Computed values

second transition state in the aqueous cleavage of the Si-H bond of Si(SiH3)F2-H (a cluster model of silicon) by water (helped by NH3), 3 further explicit waters, etchant at 1 mol/L, associative path; at this point: Si-H breaks and H transfer
functional: ωB97M-V/SMD//B3LYP-D4
Wiberg bond order (WBO) of the silicon–hydrogen bond to the leaving group: 0.25
IAO-derived charge of the silicon center: 1.52 e
IAO charge on the leaving H: -0.29 e

transition state in the aqueous oxidation of the Si-H bond of SiH(GeH3)2-H (a cluster model of SiGe) by peracetic acid, 3 further explicit waters, etchant at 1 mol/L, one-step oxidation; at this point: Si-O forms, H-O forms, Si-H breaks, O-O breaks and H transfer
functional: ωB97M-V/SMD//B3LYP-D4
Wiberg bond order (WBO) of the silicon–hydrogen bond to the leaving group: 0.65
IAO-derived charge of the silicon center: 0.60 e
IAO charge on the leaving H: -0.10 e
WBI of the forming Si–O bond: 0.44

first intermediate in the aqueous cleavage of the Si-H bond of Si(CH3)3-H (a cluster model of hydrogen-rich SiC or SiCO) by F⁻, 3 further explicit waters, etchant at 1 mol/L, associative path; at this point: adduct
functional: ωB97M-V/SMD//B3LYP-D4
Wiberg bond order (WBO) of the silicon–hydrogen bond to the leaving group: 0.68
IAO-derived charge of the silicon center: 1.30 e
IAO charge on the leaving H: -0.34 e
WBI(Si–F, new bond): 0.27

intermediate in the aqueous cleavage of the Si-H bond of Si(SiH3)F2-H (a cluster model of silicon) by F⁻ with NH4⁺, 3 further explicit waters, etchant at 1 mol/L, its parts already together, associative path; at this point: adduct
functional: ωB97M-V/SMD//B3LYP-D4
Wiberg bond order (WBO) of the silicon–hydrogen bond to the leaving group: 0.80
IAO-derived charge of the silicon center: 1.37 e
IAO charge on the leaving H: -0.27 e
WBI(Si–O, new bond): 0.26

transition state in the aqueous oxidation of the Si-H bond of Si(SiH3)3-H (a cluster model of silicon) by HO2⁻, 6 further explicit waters, etchant at 1 mol/L, one-step oxidation; at this point: Si-O forms, H-O forms, Si-H breaks and O-O breaks
functional: ωB97M-V/SMD//B3LYP-D4
remark: probably too high, as this functional overestimates saddles with a long O-O bond
Wiberg bond order (WBO) of the silicon–hydrogen bond to the leaving group: 0.60
IAO-derived charge of the silicon center: 0.34 e
IAO charge on the leaving H: -0.07 e
WBI of the forming Si–O bond: 0.45

intermediate in the aqueous cleavage of the Si-H bond of SiF3-H by HF with H3O⁺, 3 further explicit waters, etchant at 1 mol/L, its parts already together, associative path; at this point: adduct
functional: ωB97M-V/SMD//B3LYP-D4
Wiberg bond order (WBO) of the silicon–hydrogen bond to the leaving group: 0.80
IAO-derived charge of the silicon center: 1.75 e
IAO charge on the leaving H: -0.28 e
WBI(Si–O, new bond): 0.34

first transition state in the aqueous oxidation of the Si-H bond of SiH-H on an edge of a ten-atom cage cut from silicon and capped with H, as on a (100) face (a cluster model of silicon) by H2O2 with NH3, 3 further explicit waters, etchant at 1 mol/L, its parts already together, multistep oxidation; at this point: Si-O forms
functional: ωB97M-V/SMD//B3LYP-D4
Wiberg bond order (WBO) of the silicon–hydrogen bond to the leaving group: 0.93
IAO-derived charge of the silicon center: 0.34 e
IAO charge on the leaving H: -0.13 e
WBI of the forming Si–O bond: 0.12